Calculated properties

BEEF-vdW gives CuRuAl2 [Fm-3m, No. 225] a bulk modulus K of 157 GPa.
PET-OMat-S (machine-learned potential) gives YLiTe2 [I41/amd, No. 141] a bulk modulus K of 34 GPa.
HISS gives Ir2SrAs2 [I4/mmm, No. 139] a bulk modulus K of 104 GPa.
SevenNet-0+D3(BJ) (machine-learned potential) gives ordered NaLaS0.5Se1.5 [P3m1, No. 156] a bulk modulus K of 35 GPa.
r2SCAN gives Cu2CdSrAs2 [P-3m1, No. 164] a bulk modulus K of 72 GPa.
PBEsol gives CuGePAs [R3m, No. 160] a bulk modulus K of 82 GPa.
r²SCAN+D3(BJ) predicts that As4S3O [P1, No. 1] has a bulk modulus K of 22 GPa.
SevenNet-0 (machine-learned potential) predicts that Al2AuBaGe [I4mm, No. 107] has a bulk modulus K of 54 GPa.
PET-OMat-S (machine-learned potential) gives MoNb2Ta2P5 [P-6m2, No. 187] a bulk modulus K of 194 GPa.
PBEsol predicts that NiRuSrO6 [P312, No. 149] has a bulk modulus K of 104 GPa.
PET-MAD-S 1.6 (machine-learned potential) predicts that MgSr4S5 [I4/mmm, No. 139] has a bulk modulus K of 54 GPa.
PBEsol predicts that Be2Zn2SeS3 [Cm] has a bulk modulus K of 83 GPa.
PET-OMat-S (machine-learned potential) predicts that SnCoLa2 [R3m, No. 160] has a bulk modulus K of 30 GPa.
HSE06+D3(BJ) gives Cu2TeI5Br [P1, No. 1] a bulk modulus K of 20 GPa.
PET-OMat-S (machine-learned potential) predicts that CoP2O6 [P-31m] (remark: not the ground state) has a bulk modulus K of 177 GPa.
PBEsol predicts that Co2FeIr6Zr3 [C2/m, No. 12] (remark: not the ground state) has a bulk modulus K of 255 GPa.
PBEsol gives CsBiS2 [R-3m] a bulk modulus K of 41 GPa.
PBEsol gives GaCoRuHf [F-43m, No. 216] a bulk modulus K of 208 GPa.
HSE06 gives Ga3Cu2La [P6/mmm, No. 191] a bulk modulus K of 90 GPa.
PET-OMAD-S (machine-learned potential) gives PdCaTe [I41md, No. 109] a bulk modulus K of 65 GPa.
PBEsol gives ZnCuLaMg [F-43m, No. 216] a bulk modulus K of 63 GPa.
r2SCAN predicts that YPd3P [I4mm] has a bulk modulus K of 144 GPa.
PBEsol predicts that InTl2YCl6 [R3, No. 146] has a bulk modulus K of 17 GPa.
PBEsol predicts that LuBiO4 [C2/c] has a bulk modulus K of 144 GPa.
PET-OMAD-S (machine-learned potential) gives VNbTiN3 [Cm, No. 8] a bulk modulus K of 285 GPa.
PET-OMAD-S (machine-learned potential) gives V2MgS4O2 [Cm, No. 8] a bulk modulus K of 21 GPa.
PET-OMat-S (machine-learned potential) gives In6AlP5As2 [R3m] a bulk modulus K of 58 GPa.
PBEsol predicts that ordered Zr0.5Ti0.5MoN [Pm, No. 6] has a bulk modulus K of 255 GPa.
HSE06+D3(BJ) predicts that VMgI3Br [C2/m, No. 12] has a bulk modulus K of 23 GPa.
PBEsol predicts that La2SbSe [P4/mmm, No. 123] has a bulk modulus K of 66 GPa.
PET-MAD-S 1.6 (machine-learned potential) predicts that TiSiO4 (titanium orthosilicate) [Cmmm, No. 65] has a bulk modulus K of 255 GPa.
HSE03 predicts that ZrSnSiGeO7 [P1, No. 1] has a bulk modulus K of 112 GPa.